First-principles data

MgSnS2, atomically thin sheet, uniaxially strained by +2% along a shortest lattice vector
functional: DFT (LDA)
remark: doubtful
IP: 6.2 eV